{"compound": "wurtzite AlN", "system": "Ge substitutional on Al neighboring a Ge substitutional on Al, charge +1, spin 1/2, about Cs symmetry, nucleus: Al with 4 N at 1.87 to 1.89 Å, 3.17 Å from the atom with the most spin, mean of 2 alike", "method": "r2SCAN on HSE06 geometries", "remark": "this charge is never the stable one", "²⁷Al nuclear quadrupole coupling constant (NQCC) [MHz]": -2.46, "Voronoi spin population of the atom [electrons]": 0.002}